## YZn$_3$Ru$_2$ (space group Cmmm, no. 65), cell parameters taken from YZn$_3$Co$_2$
EV93 results
calculated electronic band gap: 0.00 eV

## Ga$_5$AlP$_4$As$_2$ (space group P3m1, no. 156), uniaxial strain ε = +2% along [11$\bar{2}$0]
PET-OMat-S (machine-learned potential) results
lowest optical phonon frequency at Γ (imaginary shown as negative): 39.94 cm⁻¹